First-principles data

near-interface C_Si defect in SiO2/4H-SiC(11-20), 0.9 Å deep in the 4H-SiC at interface 1, bonded to 3 C atoms and 1 O atoms by HSE06 (remark: one site in one model; shallow levels aren't counted) => most stable defect charge state at the valence-band edge of 4H-SiC 0.00 e, stable defect charge in the n-type limit (E_F = E_CBM) of 4H-SiC -1 e